DFT results

Formula & Symmetry & Method & Remark & Result \\
\hline
hexagonal WN(101̄0)/anti-Ruddlesden–Popper Ca₄Bi₂O(001) & - & r²SCAN+rVV10 & this method failed a lab check: work of separation & work of separation per unit area 1.05 J/m² \\
α-Ti₃SiC₂(0001)/cubic InP(111)B & - & r²SCAN+rVV10 & - & shortest interatomic distance across the interface 2.44 angstrom; dipole-induced potential shift at the interface -0.416 eV \\
rhombohedral MgCdO₂ & R3̄m & DFT-r2SCAN & - & E_f -2.1 eV per atom \\
P4/nmm TaMoN(001) on Pm-3m KMgF3(100) & - & r²SCAN+rVV10 & - & shortest interatomic distance across the interface 2.36 angstrom; dipole-induced potential shift at the interface 0.567 eV \\
Fd-3m YPt2(110) on I4/mmm Ba2PbO4(110) & - & r²SCAN+rVV10 with HSE06 band edges & this method failed a lab check: a barrier's change between two metals on one substrate & n-SBH -0.245 eV; p-SBH 2.65 eV \\
hexagonal Hf(101̄0)/orthorhombic Ag₂BaSnS₄(010) & - & r²SCAN+rVV10 & - & shortest interatomic distance across the interface 2.43 angstrom; dipole-induced potential shift at the interface -0.672 eV \\
I4/mmm Sr4As2O(001) on Pm-3m BaSnO3(100) & - & r²SCAN+rVV10 & - & work of separation per unit area 1.79 J/m²; shortest interatomic distance across the interface 2.52 angstrom; dipole-induced potential shift at the interface -0.487 eV \\
Cmcm HfSi2(021) on Pm-3m Cu3Au(110), fit 2 & - & r²SCAN+rVV10 & - & work of separation per unit area 2.75 J/m²; shortest interatomic distance across the interface 2.16 angstrom; junction contact potential 0.389 eV \\
P213 RuSi(110) on Amm2 BaTiO3(010) & - & r²SCAN+rVV10 & - & work of separation per unit area 1.41 J/m²; shortest interatomic distance across the interface 1.65 angstrom; dipole-induced potential shift at the interface 1.40 eV \\
ZnSe₀.₃₇₅S₀.₆₂₅/ZnSe₀.₆₈₇₅S₀.₃₁₂₅, (001) orientation, at the in-plane lattice constant of Zn₀.₆₂₅Cd₀.₃₇₅S & - & HSE06 + SOC & - & barrier height for electrons going from ZnSe0.375S0.625 to ZnSe0.6875S0.3125 -0.0590 eV; barrier height for holes going from ZnSe0.375S0.625 to ZnSe0.6875S0.3125 -0.161 eV; calculated energy gap of ZnSe0.375S0.625 2.78 eV; calculated energy gap of ZnSe0.6875S0.3125 2.56 eV \\
Fm-3m CaF2(111) on I4/mmm Sr4P2O(110) & - & r²SCAN+rVV10 & - & work of separation per unit area 0.320 J/m²; shortest interatomic distance across the interface 2.56 angstrom; dipole-induced potential shift at the interface -0.241 eV \\
P-3m1 ZrTe2(0001) on P63mc GaN(10-10) & - & r²SCAN+rVV10 & - & shortest interatomic distance across the interface 2.85 angstrom; dipole-induced potential shift at the interface -0.168 eV \\